Computed values

compound	space group	case	observed	functional	result
diamond-cubic Ge	Fd-3m	-	Poisson's ratio = 0.273 (300 K), microindentation hardness = 7.644 GPa, longitudinal speed of sound = 5.5 km/s (single crystal), transverse speed of sound = 3.2 km/s (cubic), Debye temperature = 373 K (calorimetric)	vdW-DF-cx	Poisson's ratio (Hill) 0.225; Vickers hardness predicted by an empirical model 6.468 GPa; aggregate compressional wave velocity VP 4.863 km s⁻¹; shear sound speed (polycrystalline) 2.895 km s⁻¹; Debye temperature derived from elastic moduli 332.7 K
α-Sn	Fd-3m	-	C11 = 69 GPa (cubic, single crystal), C12 = 29 GPa (diamond), C44 = 36.2 GPa (gray tin); Sn (I41/amd): Young's modulus = 55 GPa (polycrystal, rolled); Sn (tetragonal, I41/amd): shear modulus = 20.4 GPa (polycrystal)	PBE+D3(BJ)	electronic density of states near the Fermi level (within about 0.2 eV) 0.066 states/eV per atom; G_Hill 20.70 GPa; VRH-averaged elastic modulus E 52.88 GPa; elastic constant C11 58.90 GPa; elastic constant C12 29.92 GPa; elastic constant C44 26.29 GPa
zirconium molybdenum carbide ZrMoC2	P4/mmm	on the lattice of TaMoC2	-	PBEsol	compression modulus 376 GPa
B5P3As2	R3m	-	-	PBEsol	average volume per atom 12.4 Å³ per atom